DFT results

CdIn₂S₄ (cadmium indium sulfide) [Fd3̄m], (100)-oriented surface / HSE06, as a correction to r2SCAN+rVV10 (remark: about 0.3 eV more on a face of like energy) / IP (HSE06): 6.75 eV / EA (HSE06): 4.45 eV